| crystal | symmetry | system | theory | remark | result |
|---|---|---|---|---|---|
| InGa2TeSe2 | Cm | sheet, 2 layers | HSE12s | - | computed smallest direct gap 1.842 eV |
| Ni7Ta | P-6m2 | neutral Ni monovacancy (site 3 of 3), 24-atom cell, Ta-rich | PET-OMAD-S (machine-learned potential) | - | formation energy 1.54 eV |
| OsSbTe | P21/c | (001) surface, 9.2 Å film | PBEsol | - | surface energy 1.19 J/m² |
| Ir3Ni4 | I4/mmm | - | GAM | - | density of states within about 0.4 eV of the Fermi level 1.633 states/eV per atom |
| Ge5Ru3Y2 | C2/c | substitutional Sn impurity at the Ge site (4-fold site), 1 in 20 | r²SCAN | - | lattice constant a 13.72 Å; lattice constant b 9.807 Å; lattice constant c 5.831 Å; mean distance from the doped site to its 4 nearest neighbours 2.676 Å; change in volume per atom 1.248 % |
| CoIr2Pt(110) | P4mm | 3.8 Å film | PBEsol | - | work function 5.59 eV |
| SSe5Sn2Zr | Cm | neutral Sn monovacancy (next to 6 Se), 27-atom cell | HSE06+D3(BJ) | doubtful: the cell, or its vacuum, may be too small for this result | computed widest gap near the Fermi level 0.350 eV; computed gap between filled and empty levels 0.000 eV |
| AsCeORu(100) | P4/nmm | 12.2 Å film | MACE-MPA-0 (machine-learned potential) | - | surface energy 1.33 J/m² |